First-principles data

Sr2NiCuP2(11-20) slab in P-6m2, 5.9 Å film; DFT-r2SCAN; density of electronic states g(E) within roughly 0.2 eV on either side of the Fermi level: 0.605 states/eV per atom
LaPtPdAl2(100) slab in P4/nmm, 6.5 Å film; r2SCAN+SOC; density of electronic states g(E) within roughly 0.2 eV on either side of the Fermi level: 0.610 states/eV per atom
Fe2Co3(10-11) slab in R-3m, 6.4 Å film; DFT-PBEsol (remark: not the ground state); density of electronic states g(E) within roughly 0.2 eV on either side of the Fermi level: 1.065 states/eV per atom; spin polarization around the Fermi energy: -64.61 %; largest local magnetic moment (spin contribution): 2.735 μ_B
PdCuZnAl(110) slab in F-43m, 10.6 Å film; DFT-HSE06 (remark: doubtful: the k-mesh, or the interpolation on it, may be too coarse); density of electronic states g(E) within roughly 0.2 eV on either side of the Fermi level: 0.269 states/eV per atom
La2AsSe in I41/amd; MS1; density of electronic states g(E) within roughly 0.2 eV on either side of the Fermi level: 0.388 states/eV per atom
TaNb2C3 in P4/nmm, (100) surface, 6.3 Å film; SG4; density of electronic states g(E) within roughly 0.2 eV on either side of the Fermi level: 0.438 states/eV per atom
Mn2Pd6Ag(100) slab in C2/m, 8.2 Å film; DFT-r2SCAN (remark: not the ground state); density of electronic states g(E) within roughly 0.2 eV on either side of the Fermi level: 0.611 states/eV per atom; spin polarization around the Fermi energy: -20.75 %; largest local magnetic moment (spin contribution): 4.398 μ_B
Hf4InC2As in P-6m2; BEEF-vdW; density of electronic states g(E) within roughly 0.2 eV on either side of the Fermi level: 0.397 states/eV per atom
SrCu3(10-10) slab in P63/mmc, 10.8 Å film; HISS (remark: doubtful); density of electronic states g(E) within roughly 0.2 eV on either side of the Fermi level: 0.334 states/eV per atom
Ru3Pt2Ni(010) slab in Cm, 5.4 Å film; DFT-PBEsol (remark: doubtful); density of electronic states g(E) within roughly 0.2 eV on either side of the Fermi level: 1.548 states/eV per atom; largest local magnetic moment (spin contribution): 0.670 μ_B
Co2Pt in C2/m; DFT-PBEsol; density of electronic states g(E) within roughly 0.2 eV on either side of the Fermi level: 1.135 states/eV per atom; spin polarization around the Fermi energy: -62.76 %; largest local magnetic moment (spin contribution): 1.771 μ_B
MnPdP(100) slab in P4/nmm, 9.1 Å film; optB88-vdW; density of electronic states g(E) within roughly 0.2 eV on either side of the Fermi level: 0.549 states/eV per atom; spin polarization around the Fermi energy: -6.39 %; largest local magnetic moment (spin contribution): 3.601 μ_B
VMo8 in I4/mmm; DFT-r2SCAN; density of electronic states g(E) within roughly 0.2 eV on either side of the Fermi level: 0.518 states/eV per atom
VCo8(110) slab in I4/mmm, 15.7 Å film; DFT-PBEsol (remark: doubtful); density of electronic states g(E) within roughly 0.2 eV on either side of the Fermi level: 1.222 states/eV per atom; spin polarization around the Fermi energy: -62.19 %; largest local magnetic moment (spin contribution): 1.583 μ_B
RhZn2Ga(11-20) slab in P63/mmc, 10.4 Å film; r2SCAN+SOC; density of electronic states g(E) within roughly 0.2 eV on either side of the Fermi level: 0.400 states/eV per atom
Sc5Ru4Ga in P4/mmm, (101) surface, 9.4 Å film; DFT-HSE06; density of electronic states g(E) within roughly 0.2 eV on either side of the Fermi level: 0.454 states/eV per atom
Mg4In3(0001) slab in P63/m, 5.3 Å film; DFT-PBEsol; density of electronic states g(E) within roughly 0.2 eV on either side of the Fermi level: 0.511 states/eV per atom
TaPtSe2Te2 in Pm; rev-vdW-DF2 (remark: doubtful: the average over energy may be far from the value at the Fermi level itself, and can even change the other way); density of electronic states g(E) within roughly 0.2 eV on either side of the Fermi level: 0.547 states/eV per atom
Mn3Co2(110) slab in C2/m, 8.8 Å film; DFT-r2SCAN (remark: doubtful); density of electronic states g(E) within roughly 0.2 eV on either side of the Fermi level: 1.545 states/eV per atom
BaMgAuAg in R3m; DFT-HSE06; density of electronic states g(E) within roughly 0.2 eV on either side of the Fermi level: 0.456 states/eV per atom; avg. Fermi velocity vF: 6.887 10⁵ m/s
Nb4GaGe(101) slab in P4/mcc, 6.0 Å film; DFT-PBEsol; density of electronic states g(E) within roughly 0.2 eV on either side of the Fermi level: 0.892 states/eV per atom
Pt3Pd2(110) slab in I4/mmm, 5.8 Å film; DFT-HSE06; density of electronic states g(E) within roughly 0.2 eV on either side of the Fermi level: 0.988 states/eV per atom
Ti2Nb3N5(010) slab in C2/m, 4.3 Å film; BLYP (remark: doubtful); density of electronic states g(E) within roughly 0.2 eV on either side of the Fermi level: 0.683 states/eV per atom
Zr2O in P-3m1; DFT-r2SCAN; density of electronic states g(E) within roughly 0.2 eV on either side of the Fermi level: 0.292 states/eV per atom; avg. Fermi velocity vF: 5.583 10⁵ m/s